At the r2SCAN+rVV10 level, Cu(111) on a B2O3(01-11) substrate shows a minimum distance across the interface d_min of 2.29 angstrom and an interface dipole potential step ΔV of 0.992 eV.

According to r2SCAN+rVV10, TiO2(100) [P42/mnm] on a hexagonal MoTe2(0001) substrate has a work of separation per unit area of 0.306 J/m2, a minimum distance across the interface d_min of 3.29 angstrom and an interface dipole potential step ΔV of 0.398 eV.

According to r2SCAN+rVV10, MoP(10-10) on a Ca3GeO(121) substrate (remark: this method failed a lab check: work of separation) has a work of separation per unit area of 1.55 J/m2.

According to r2SCAN+rVV10, InSe(0001) [P-6m2] on an InP(111)B substrate has a work of separation per unit area of 0.351 J/m2, a minimum distance across the interface d_min of 2.68 angstrom and an interface dipole potential step ΔV of -0.156 eV.

According to r2SCAN+rVV10, Cu2SiSe3(010) on a ZnSe(110) substrate has a work of separation per unit area of 1.08 J/m2, a minimum distance across the interface d_min of 2.38 angstrom and an interface dipole potential step ΔV of 0.441 eV.

According to r2SCAN+rVV10, P-6m2 TaN(10-10) on I41/amd HfSiO4(110) has a minimum distance across the interface d_min of 1.87 angstrom and an interface dipole potential step ΔV of -0.580 eV.

According to r2SCAN+rVV10 with HSE06 band edges, P21/m PbTi3O7(100) on Immm Rb2PtS2(001) has a valence band offset Ev(PbTi3O7) − Ev(Rb2PtS2) of -2.03 eV and a conduction band offset Ec(PbTi3O7) − Ec(Rb2PtS2) of -1.16 eV.

At the r2SCAN+rVV10 level, MgAl2O4(110) on a Co3O4(110) substrate shows a work of separation per unit area of 4.85 J/m2, a minimum distance across the interface d_min of 1.90 angstrom and an interface dipole potential step ΔV of -0.856 eV.

According to r2SCAN+rVV10, NiAs(10-10) on a Cu(111) substrate, lattice match 4 has a work of separation per unit area of 2.04 J/m2, a minimum distance across the interface d_min of 2.26 angstrom and a V_CPD of 0.00418 eV.

According to r²SCAN, zircon-type scandium orthovanadate has a work of adhesion Wad on Ag(001) (r2SCAN) of 0.33 J/m2, an interfacial energy with Ag(001) (r2SCAN) of 1.31 J/m2 and a wetting ratio with the silver (001) surface calculated using the r²SCAN meta-GGA of 0.17.

At the r²SCAN level, a-SiO2/(Ba,Al)Ox/a-HfO2 (Ba:Al = 75:25 in the interlayer) (remark: a learned potential made the glass) shows a ΔVth of -1.10 V, a thickness increase of 2.83 angstrom and a formation energy per cation from the crystalline oxide of -1.11 eV.

At the r2SCAN+rVV10 level, MoSi2(001) on a KZnF3(100) substrate (remark: this method failed a lab check: work of separation) shows a work of separation per unit area of 1.11 J/m2.